First-principles data

We ran DFT-r2SCAN on the Ti-Ni-Al compound Ti$_{3}$Ni$_{4}$Al (space group P4/mmm, no. 123) (remark: metallic, and in good metals electrons carry most of the heat) and found that its bulk over shear modulus is 3.94, its longitudinal sound speed is 5.99 km/s, its transverse sound speed is 2.61 km/s, its mean sound speed is 2.95 km/s, its Debye temperature is 373 K and its minimum lattice thermal conductivity is 1.1 W/(m K). We ran r2SCAN+U shifted to the HSE06 gap on the chromium protactinium molybdenum oxide Cr$_{2}$PaMoO$_{8}$ (space group C2, no. 5) and found that its calculated onset above band gap is 0.44 eV, its onset of direct absorption at 10 per μm is 3.16 eV, its direct absorption at 589 nm is 0.33 per μm and its efficiency of an ideal solar cell 0.5 μm thick by direct absorption is 15.4 %.